First-principles data

compound	symmetry	case	functional	remark	result
(110)-oriented half-Heusler GdPtSb surface	-	terminated by GdPtSb over GdPtSb, from the bulk band edges	DFT-r2SCAN	-	ionization energy 3.67 eV
AgZnGaS3	Cm	Ga_Zn defect, in the growth that favours it most	r2SCAN with HSE06 band edges	-	formation energy in the +1 charge state with the Fermi level at the valence band maximum -0.66 eV; formation energy in the 0 charge state with the Fermi level at the valence band maximum 1.24 eV; formation energy in the -1 charge state with the Fermi level at the valence band maximum 3.33 eV
4H-SiC	P6_3mc	Ga_Si–V_Si	DFT-r2SCAN	Ga_Si–v_Si(-4) may not be converged; Ga_Si–v_Si can rearrange into a lower defect; v_Si can rearrange into a lower defect	pairing energy for Ga_Si[-] + V_Si[3-] -> (Ga_Si-V_Si)[4-] (energy cost of separating the pair) -1.17 eV
ferroelectric orthorhombic HfO2	-	Ta_Hf–Y_Hf	DFT-HSE06	-	pairing energy for Ta_Hf[+] + Y_Hf[0] -> (Ta_Hf-Y_Hf)[+] (energy cost of separating the pair) 0.13 eV; pairing energy for Ta_Hf[+] + Y_Hf[-] -> (Ta_Hf-Y_Hf)[0] (energy cost of separating the pair) 0.28 eV; pairing energy for Ta_Hf[0] + Y_Hf[-] -> (Ta_Hf-Y_Hf)[-] (energy cost of separating the pair) 0.13 eV
In2GeSe	I-42d	Mg_In defect, in the growth that favours it most	r2SCAN+rVV10 with HSE06 band edges	-	formation energy with the Fermi level at midgap 1.71 eV
MgGeF6	R-3	(0001) surface, ending in half a plane of Mg over 3 F, from the bulk band edges	DFT-r2SCAN	-	conduction band minimum below the vacuum level 4.42 eV
(103)-oriented LaCo2B2 surface	I4/mmm	terminated by Co over LaB2	DFT-r2SCAN	-	change in distance of the outermost Co atoms from the slab midplane on relaxation -0.25 Å
(001)-oriented Ti3P-type Ta3Si surface	-	terminated by Ta (out of TaSi) over Si (out of TaSi) and Ta	DFT-r2SCAN	-	change in distance of the outermost Ta atoms from the slab midplane on relaxation -0.33 Å
(100)-oriented SrCaZnSb2 surface	Cmc2_1	terminated by SrCaZnSb2 over SrCaZnSb2, from the bulk band edges	r2SCAN+rVV10	-	ionization energy 3.73 eV
Sb2S3	C2/m	(001) surface, ending in S over Sb, from the bulk band edges	DFT-HSE06	-	conduction band minimum below the vacuum level 4.53 eV
orthorhombic MgGeN2	Pna21	(010) surface, ending in N over MgGe	DFT-r2SCAN	-	position of filled surface states above the valence band edge 0.27 eV; E_CBM − ESS (lowest unoccupied surface state) 0.30 eV; mean tensile surface stress (τ11 + τ22)/2 -0.4 N/m
InGa2N3	Cmc21	N vacancy, site 4a at 0 0.19 0.59	r2SCAN with HSE06 band edges	-	unpaired electron number in the q = +3 state 0.00; unpaired electron number in the q = +2 state 1; unpaired electron number in the q = +1 state 0.00